[PET-OMat-S (machine-learned potential)] VMo2CrN4 (space group P3m1), Ta_{V}, 1/4 substitution: energy of substitution = 0.12 eV
[AM05] Sn2Ge13Si (space group Cm), neutral Ge vacancy (site 11 of 13), 32-atom cell, from the pure elements (remark: doubtful: it includes the strain energy of another functional's geometry): ΔE_f = 1.47 eV
[HLE17] Ga6AsN5 (space group P31m): hole eff. mass (directional harmonic avg.) = 0.419 mₑ
[PET-OMat-S (machine-learned potential)] WCo5Al4 (space group P4/mmm), (1 1 0) face, 5.9 Å thick film: surface energy per unit area = 2.32 J/m²
[DFT (PBEsol)] LiLuNiGe (space group F-43m): elastic constant C44 = 69.44 GPa, polycrystalline Poisson's ratio ν (Hill average) = 0.258, polycrystalline longitudinal sound velocity = 4.553 km s⁻¹, transverse wave speed c_T in a polycrystalline solid = 2.600 km s⁻¹, elastic-constant Debye temperature T_D = 353.2 K
[hybrid DFT (HSE06)] ZrVSe4 (space group P2_1), (0 0 1) face, 13.1 Å thick film: calculated energy gap = 0.00 eV
[WC] PtAl2, (311) film, slab thickness of about 7 Å: mean density of states in a window of roughly ±0.2 eV centred on E_F = 0.536 states/eV per atom
[DFT (r2SCAN)] Ca2YAg (space group P4mm), V_{Y}^0, supercell of 32 atoms: average outward breathing displacement of the defect's nearest neighbours = 0.225 angstrom, largest displacement of a host atom = 3.004 angstrom
[rVV10] U2SbN2 (space group I4/mmm): mean density of states in a window of roughly ±0.4 eV centred on E_F = 1.332 states/eV per atom, spin polarization around the Fermi energy = 87.02 %, largest local spin magnetic moment μ_spin = 1.185 μB
[PET-OMat-S (machine-learned potential)] ordered TaMo0.25W0.75N (space group I4mm): transverse wave speed c_T in a polycrystalline solid = 3.179 km s⁻¹, elastic-constant Debye temperature T_D = 453.1 K
[DFT-LDA] B4CO4 (space group I-4), (1 1 0) face, 12.1 Å thick film: CBM depth below vacuum = 3.30 eV
[DFT (PBEsol)] Hf2IrAl8 (space group P4/mmm): mean density of states in a window of roughly ±0.4 eV centred on E_F = 0.366 states/eV per atom
[DFT (r2SCAN)] La2AuAl7 (space group P4mm), V_{La}^0 (next to 16 Al), supercell size: 40 atoms, reference: pure elements: ΔE_f = 3.66 eV
[hybrid DFT (HSE06)] CoGaGe (space group Pnma), As substituting for Ge, 25% As: mean density of states in a window of roughly ±0.4 eV centred on E_F = 0.400 states/eV per atom
[DFT (r2SCAN)] V2Co2Zn (space group P4/mbm): elastic constant C33 = 301.9 GPa, elastic constant C44 = 79.62 GPa, polycrystalline Poisson's ratio ν (Hill average) = 0.346, polycrystalline longitudinal sound velocity = 6.188 km s⁻¹, transverse wave speed c_T in a polycrystalline solid = 3.005 km s⁻¹, elastic-constant Debye temperature T_D = 437.6 K
[DFT (r2SCAN)] Ta4N5 (space group I4/m), (100) surface, 3.4 Å film: surface energy per unit area = 2.12 J/m²